Relaxed structures from a DFT study of these cases:
- an O vacancy with added Cl near the interface of orthorhombic Hf0.5Zr0.5O2(100) on amorphous Al2O3
- an O vacancy near the interface of orthorhombic Hf0.5Zr0.5O2(100) on amorphous Al2O3

They can include metastable forms and reference structures, such as a clean host or a free molecule. Learned potentials proposed many of the starting structures, and made any amorphous part.

A periodic cell (Al54Hf25O181Zr25), relaxed in r2SCAN:
285
Lattice="11.3069 0 0 0.0483 11.343 0 0 0 24.4208" pbc="T T T"
O 6.214 1.611 0.089
O 7.122 3.995 0.054
O 3.634 8.186 0.073
O 7.499 8.716 0.106
O 4.498 10.774 0.079
O 1.415 3.423 0.18
O 4.696 4.49 0.201
O 8.657 6.133 0.229
O 10.073 10.127 0.362
O 8.945 2.178 0.465
O 1.822 11.003 0.514
O 11.155 6.499 0.55
Zr 6.421 11.111 0.944
Zr 4.148 6.393 1.036
Zr 1.911 1.659 1.148
Zr 8.855 4.26 1.19
Zr 11.093 8.391 1.234
Hf 5.538 3.056 1.448
Hf 1.078 5.079 1.433
Hf 3.257 9.732 1.445
Hf 9.864 0.64 1.544
Hf 7.543 7.238 1.506
O 3.792 1.831 1.792
O 8.169 10.954 1.959
O 10.652 4.048 2.089
O 1.551 8.604 2.058
O 5.925 6.181 2.216
O 9.442 7.934 2.415
O 0.404 1.147 2.498
O 2.802 5.648 2.522
O 5.087 10.218 2.458
O 7.299 3.417 2.568
O 6.061 1.221 2.696
O 3.865 8.006 2.713
O 1.629 3.404 2.792
O 8.353 5.684 2.82
O 10.585 10.266 2.826
O 0.379 6.386 3.131
O 7.093 8.549 3.116
O 2.639 10.95 3.099
O 9.377 1.774 3.209
O 4.868 3.945 3.214
Zr 4.343 0.649 3.717
Zr 8.809 9.669 3.712
Zr 11.142 2.902 3.797
Zr 2.111 7.431 3.788
Zr 6.576 5.139 3.875
Hf 7.542 1.85 4.082
Hf 3.067 4.09 4.121
Hf 9.876 6.372 4.086
Hf 5.32 8.659 4.084
Hf 0.801 10.903 4.086
O 3.158 2.024 4.615
O 0.925 8.861 4.634
O 7.694 11.118 4.616
O 9.98 4.338 4.67
O 5.426 6.618 4.701
O 0.129 1.277 5.127
O 2.399 5.826 5.138
O 9.197 8.099 5.091
O 4.673 10.394 5.109
O 6.919 3.54 5.201
O 5.785 1.312 5.371
O 1.296 3.551 5.416
O 8.075 5.839 5.402
O 3.54 8.127 5.368
O 10.334 10.377 5.396
O 8.819 2.023 5.83
O 11.104 6.563 5.826
O 6.598 8.848 5.817
O 2.072 11.08 5.813
O 4.331 4.29 5.851
Zr 1.937 1.784 6.412
Zr 8.724 4.087 6.431
Zr 4.202 6.368 6.42
Zr 10.982 8.636 6.394
Zr 6.483 10.909 6.391
Hf 9.963 0.613 6.713
Hf 0.939 5.141 6.743
Hf 7.729 7.421 6.732
Hf 3.239 9.694 6.731
Hf 5.479 2.876 6.763
O 3.773 1.713 7.28
O 10.56 3.97 7.304
O 6.054 6.247 7.274
O 1.52 8.568 7.278
O 8.295 10.818 7.297
O 0.433 1.107 7.729
O 2.712 5.653 7.735
O 7.247 3.402 7.802
O 9.495 7.947 7.767
O 5.026 10.196 7.788
O 6.126 1.148 8.045
O 8.419 5.666 8.011
O 3.878 7.95 7.999
O 10.634 10.194 7.985
O 1.589 3.386 8.07
O 9.376 1.738 8.489
O 4.872 3.968 8.515
O 0.34 6.277 8.461
O 7.134 8.511 8.492
O 2.659 10.808 8.455
Zr 4.363 0.571 9.049
Zr 2.091 7.385 9.012
Zr 11.089 2.847 9.07
Zr 6.597 5.147 9.051
Zr 8.834 9.723 9.064
Hf 0.804 10.814 9.279
Hf 7.587 1.838 9.442
Hf 3.065 4.001 9.393
Hf 9.839 6.396 9.358
Hf 5.341 8.6 9.412
O 3.163 1.958 9.911
O 5.356 6.549 9.859
O 0.855 8.783 9.884
O 10.043 4.356 9.994
O 7.653 11.143 9.98
O 0.179 1.181 10.299
O 2.377 5.728 10.275
O 6.961 3.563 10.421
O 9.205 8.11 10.422
O 4.686 10.342 10.493
O 8.031 5.861 10.574
O 10.257 10.432 10.576
O 5.709 1.341 10.744
O 3.473 8.073 10.656
O 1.308 3.456 10.76
O 6.597 8.869 11.119
O 2.059 10.876 11.075
O 8.868 2.014 11.157
O 4.328 4.242 11.248
O 11.067 6.586 11.172
Zr 1.881 1.497 11.539
Zr 10.974 8.727 11.613
Zr 8.666 4.169 11.687
Zr 4.106 6.307 11.65
Zr 6.456 10.893 11.75
Hf 0.833 5.094 11.866
Hf 7.754 7.393 12.004
Hf 3.342 9.564 12.13
Hf 9.961 0.58 12.169
Hf 5.403 2.799 12.182
O 5.886 6.656 12.454
O 3.519 1.899 12.689
O 10.555 4.081 12.67
O 8.387 10.626 12.701
O 2.394 5.865 12.801
O 1.408 8.445 12.789
O 0.392 1.55 12.924
O 7.121 3.497 13.006
O 8.402 5.709 13.128
O 9.555 8.045 13.102
O 10.977 10.284 13.058
O 6.397 1.056 13.25
O 4.891 10.38 13.257
O 3.864 7.796 13.397
O 2.467 10.596 13.657
O 9.433 1.913 13.839
O 7.192 8.323 13.819
Al 11.014 2.887 13.937
O 1.511 3.64 14.115
Al 2.151 7.157 14.063
Al 8.62 9.435 14.08
Al 2.988 2.659 14.216
Al 5.581 7.564 14.195
Al 0.992 9.814 14.169
Al 7.884 2.592 14.302
O 4.439 3.621 14.281
O 0.318 6.285 14.438
Al 10.139 7.239 14.651
Al 6.479 0.265 14.845
Al 7.715 5.537 14.757
O 5.975 5.801 14.79
Al 3.734 11.037 14.777
O 2.712 1.294 15.243
Al 4.473 5.047 15.285
O 1.63 8.409 15.272
O 10.062 8.928 15.338
O 7.798 10.456 15.314
O 8.215 3.981 15.412
Al 1.012 4.903 15.406
O 2.793 5.806 15.385
O 7.095 1.724 15.547
O 10.902 3.72 15.561
O 8.855 6.58 15.648
O 0.597 10.878 15.6
O 5.057 0.144 15.811
O 5.155 7.99 15.822
O 3.066 10.287 16.367
Al 1.729 0.535 16.535
Al 9.51 3.804 16.624
Al 10.959 9.806 16.608
Al 2.342 8.748 16.853
Al 8.141 10.177 17.032
O 4.406 4.851 17.054
Al 7.398 1.925 17.216
O 1.152 5.209 17.216
O 9.146 2.213 17.348
O 6.847 6.199 17.446
Al 5.985 7.956 17.353
O 7.745 8.529 17.446
Al 2.884 5.728 17.495
Al 8.612 6.825 17.523
O 9.779 10.723 17.506
Al 4.412 11.137 17.475
O 0.501 1.221 17.708
O 7.301 0.237 17.77
O 9.528 5.1 17.785
O 3.019 7.46 17.826
O 0.846 9.232 17.808
O 2.877 0.781 17.905
Al 5.95 4.756 17.939
O 5.216 9.575 17.855
O 6.495 3.136 17.958
O 10.296 7.371 18.034
Al 10.14 1.038 18.286
Al 11.207 5.804 18.407
O 5.106 0.416 19.026
Al 1.654 1.132 19.164
Al 11.316 8.353 19.207
O 5.514 7.591 19.326
O 3.1 5.452 19.352
O 1.003 6.915 19.414
Al 6.897 0.163 19.475
Al 5.053 9.263 19.555
O 1.698 2.896 19.724
O 5.849 4.92 19.701
O 10.282 2.135 19.771
O 8.187 6.669 19.784
Al 2.743 7.26 19.759
O 8.866 0.214 19.944
O 10.832 4.819 19.924
O 3.313 9.102 19.947
O 0.543 11.174 19.972
Al 3.073 3.946 20.247
Al 6.441 6.447 20.239
O 9.868 8.884 20.191
O 8.155 3.717 20.3
Al 9.107 5.143 20.292
O 6.888 1.642 20.422
O 4.45 2.864 20.365
Al 0.12 3.257 20.425
O 6.439 10.072 20.35
O 2.752 0.542 20.506
Al 4.411 1.114 20.457
Al 6.296 3.369 20.492
Al 8.675 2 20.625
Al 2.078 10.235 20.738
Al 10.275 10.593 20.659
O 0.903 8.891 20.931
Al 8.954 7.698 21.229
O 9.255 5.995 21.827
O 3.035 7.165 21.758
O 2.527 4.322 21.945
O 4.987 0.329 21.967
O 6.356 6.306 22.001
O 7.751 8.717 22.035
O 0.245 2.797 22.136
Al 6.307 10.344 22.096
O 6.284 3.534 22.292
O 8.796 2.107 22.395
Al 0.286 8.152 22.401
O 2.775 10.117 22.421
O 10.329 10.606 22.401
O 0.469 6.392 22.47
O 5.289 8.91 22.492
Al 2.126 5.918 22.651
Al 3.589 8.566 22.759
Al 1.818 3.009 22.931
O 9.89 8.056 22.936
Al 3.636 0.154 23.115
Al 6.572 7.797 23.074
O 2.741 1.619 23.393
Al 7.351 2.504 23.423
Al 10.222 2.503 23.431
Al 6.06 4.996 23.377
Al 10.11 6.029 23.429
Al 8.838 9.613 23.411
O 7.44 10.902 23.361
O 0.827 8.974 23.829
Al 0.262 10.717 23.812
O 10.091 4.239 23.854
O 11.159 1.133 24.25
O 5.943 6.681 24.3
O 2.417 5.85 24.377
